[HSE] Gd,Nb-codoped polar orthorhombic Hf0.5Zr0.5O2 (Pca2₁) with 12.5% Gd and 12.5% Nb on the cation sites, at zero stress, single quasirandom Hf12Zr12Gd4Nb4O64 supercell without domain walls, tensor axes: 1 long axis, 3 along P (P = 0 in fluorite) (remark: not checked against measurements): C11 = 222 GPa, C22 = 356 GPa, C33 = 352 GPa, C23 = 106 GPa, C13 = 49 GPa, C12 = 75 GPa
[transition-state theory on ωB97M-V//r2SCAN+rVV10] amorphous SiO2 with 4.1 F per nm², (dimethylamino)trimethylsilane adsorbed, 1.45 nm² cell (remark: not checked against measurements; one patch of a glass that a learned potential made; the slab has a lower form): k_B T² d ln k_des/dT for molecular desorption at 250 °C = 0.61 eV, decadic logarithm of the molecular desorption rate constant in s⁻¹ at 150 °C = 10.7, decadic logarithm of the molecular desorption rate constant in s⁻¹ at 250 °C = 12.1, decadic logarithm of the molecular desorption rate constant in s⁻¹ at 350 °C = 13.0
[rev-vdW-DF2//r2SCAN+rVV10] Si0.5Ge0.5(100)-(2×1), with one F on each dimer atom, etch step F2(g) → F (on a further Ge and a further Ge) + F (on its neighbour Si), with the surface's Ge-Ge parted (the first reaction of F2 near the Ge-Si back bond of (*Si)2GeF2; once the site has reacted with 1 F2), at a site where one Ge atom starts bonded to F at 1.72, F at 1.77, Si at 2.39, Si at 2.40 Å, 1.22 nm² cell (remark: r2SCAN+rVV10 missed its lab check on barriers; another bond may react more easily; one random arrangement of the alloy; the saddle may be that of another motion): activation energy from the adsorbed state = 0.04 eV, ΔE_TS (relative to the separated reactants) = -0.11 eV, reverse activation barrier, E_a,rev = 5.09 eV, overall energy barrier (largest energy rise from any state to any later state) = 0.04 eV
[optB88-vdW//rev-vdW-DF2] cleavage of one H atom from adsorbed CH3O to form HCHO* and H* on the Sc/Si termination of ScSi(010) (axes chosen so that c < a < b) (remark: the same calculation in rev-vdW-DF2 missed its lab check): E_a from the adsorbed reactant = 1.27 eV
[ωB97M-V//ωB97X-D3(BJ)] the gas-phase dissociative ionization e⁻ + ZrFCl2 → ZrCl2 + F⁺ + 2 e⁻ (remark: not checked against measurements): 0 K thermochemical threshold energy = 24.26 eV
[r²SCAN] Re atom at the [1-210]-axis symmetric tilt grain boundary on the (10-12) plane of hcp Ru, replacing Ru at the most compressed boundary site, coverage of one solute atom per 0.69 nm² (remark: this method missed its lab check): E_seg relative to a substitutional site in bulk Ru (negative if bound) = -0.02 eV
[r²SCAN] a-InGaZnO4 cooled at a rate of 3 × 10¹² K/s, Zn atom (bonded to 4 O; 3.60 Å from the defect) at an O vacancy holding one H (charge -1; as H on metal; the missing O was bonded to 2 Ga and 1 Zn; nearest metals Ga at 1.6 Å, Zn at 1.7 Å, Ga at 2.1 Å, Ga at 3.1 Å and Zn at 3.5 Å) (remark: not checked against measurements; a learned potential made the glass; it may ionize in a larger cell; metals trap two of the electrons, and in HSE06 such forms are almost never as stable as charge +1; without the cell's charged background, about 0.2 eV higher per unit of positive charge; with the core hole its sign may differ): Zn 1s BE shift (initial state only) vs. mean Zn BE of the defect-free film = -0.19 eV, initial-state contribution to the Zn 1s binding energy shift, referenced to the same atom with no defect present = -0.18 eV
[ωB97X-D3(BJ)] gaseous BeI⁻, singlet, anion of: beryllium monoiodide: distance between the beryllium and iodine atoms = 2.466 angstrom